Simulation summary

compound  symmetry  system  method  remark  result
(110)-oriented Pd₈SbSe₂ surface  C2/m, No. 12  slab thickness = 7.7 Å  HISS  -  DOS within ~0.2 eV of EF 0.345 states/eV per atom
Au4CuGa  Cmmm  (010) surface, 21.7 Å film  r2SCAN+D3(BJ)-ATM  doubtful  DOS within ~0.2 eV of EF 0.246 states/eV per atom
Ti3Ru2  P4/mmm  (101) surface, 11.9 Å film  DFT-HSE06  -  DOS within ~0.2 eV of EF 0.406 states/eV per atom
PtAu4  I4/m  -  AM05  -  DOS within ~0.2 eV of EF 0.329 states/eV per atom
Co₂AsTe₂  P6₃/mmc, No. 194  isolated sheet, 1 monolayer  r2SCAN+rVV10  -  DOS within ~0.2 eV of EF 0.445 states/eV per atom
TaAu₅  -  slab model of the (10-10) surface, ~13 Å slab cut parallel to {11-20} of the hexagonal parent structure, with Hg occupying the outermost Au sites  DFT (LDA)  -  DOS within ~0.2 eV of EF 0.552 states/eV per atom
(100)-oriented Pt₂Cu surface  Pnma, No. 62  slab thickness = 7.6 Å  v2-sregTM  -  DOS within ~0.2 eV of EF 0.990 states/eV per atom
(100)-oriented TaFePt₂ surface  I4/mmm, No. 139  slab thickness = 7.7 Å  HISS  -  DOS within ~0.2 eV of EF 0.398 states/eV per atom; degree of spin polarisation around EF -30.91 %; max. atomic spin moment ms 3.657 μB
(110)-oriented half-Heusler TiNiSb surface  -  slab thickness = 8.3 Å  DFT-HSE06  -  DOS within ~0.2 eV of EF 0.356 states/eV per atom
(010)-oriented Fe₄Co surface  Fmmm, No. 69  slab thickness = 7.9 Å  DFT-HSE06  -  DOS within ~0.2 eV of EF 0.409 states/eV per atom; degree of spin polarisation around EF -40.50 %; max. atomic spin moment ms 3.184 μB
(101)-oriented Ta₂Ge surface  I4/mcm, No. 140  slab thickness = 10.0 Å  DFT-PBEsol  -  DOS within ~0.2 eV of EF 0.758 states/eV per atom
(110)-oriented CrMnRuSb surface  F-43m, No. 216  slab thickness = 4.3 Å  DFT-PBEsol  -  DOS within ~0.2 eV of EF 0.994 states/eV per atom; max. atomic spin moment ms 3.752 μB